Calculated properties

[PET-MAD-S 1.6 (machine-learned potential)] CaCu₂InS₄ (space group I4̄2m): shear modulus (Hill average) = 16.27 GPa, Young's modulus (Hill average) = 44.65 GPa, elastic constant C11 = 136.4 GPa, elastic constant C12 = 59.36 GPa, elastic constant C13 = 50.44 GPa, elastic constant C33 = 46.08 GPa
[MACE-MPA-0 (machine-learned potential)] Ti8LiPtCu2 (space group C2/m): shear modulus (Hill average) = 52.21 GPa, Young's modulus (Hill average) = 137.9 GPa, highest zone-centre vibration of the computed cell = 381.4 cm⁻¹, energy of mixing from Ti4LiCu and Ti4PtCu in the Cmmm structure = 6.567 meV/atom, Poisson's ratio (Hill average) = 0.321, longitudinal speed of sound in a polycrystal = 5.574 km/s
[N12] FrRbK₂OI₂ (space group I4mm): shear modulus (Hill average) = 3.73 GPa, Young's modulus (Hill average) = 9.85 GPa, elastic constant C11 = 22.99 GPa, elastic constant C12 = 9.54 GPa, elastic constant C13 = 3.29 GPa
[optPBE-vdW] ScNbO4 (space group C2/c): shear modulus (Hill average) = 53.33 GPa, Young's modulus (Hill average) = 143.4 GPa, Poisson's ratio (Hill average) = 0.344, longitudinal speed of sound in a polycrystal = 6.738 km/s, transverse speed of sound in a polycrystal = 3.285 km/s
[PET-OMAD-S (machine-learned potential)] InGa2Sb3 (space group P63mc): shear modulus (Hill average) = 22.71 GPa, Young's modulus (Hill average) = 58.34 GPa, elastic constant C11 = 75.64 GPa, elastic constant C12 = 32.36 GPa, elastic constant C13 = 24.06 GPa, elastic constant C33 = 93.98 GPa
[PET-OMAD-S (machine-learned potential)] YAgSe₂ (space group P3m1): shear modulus (Hill average) = 15.27 GPa, Young's modulus (Hill average) = 42.19 GPa, elastic constant C11 = 92.06 GPa, elastic constant C12 = 44.38 GPa, elastic constant C13 = 46.26 GPa, elastic constant C33 = 79.48 GPa
[PET-OMat-S (machine-learned potential)] Ti₄GaGeN₂ (space group P6̄m2): shear modulus (Hill average) = 90.65 GPa, Young's modulus (Hill average) = 227.0 GPa, elastic constant C11 = 256.1 GPa, elastic constant C12 = 85.97 GPa, elastic constant C13 = 111.7 GPa, elastic constant C33 = 241.6 GPa
[SevenNet-l3i5 (machine-learned potential)] Mg3HgO4 (space group Cmmm): shear modulus (Hill average) = 51.75 GPa, Young's modulus (Hill average) = 139.4 GPa, Poisson's ratio (Hill average) = 0.347, longitudinal speed of sound in a polycrystal = 5.960 km/s, transverse speed of sound in a polycrystal = 2.882 km/s, elastic Debye temperature = 430.5 K